| formula | symmetry | case | method | mean distance from Zr to its 6 nearest neighbours [Å] |
|---|---|---|---|---|
| orthorhombic ZrTiMo2N4 | No. 25 | 2 + 2 superlattice | LDA | 2.228 |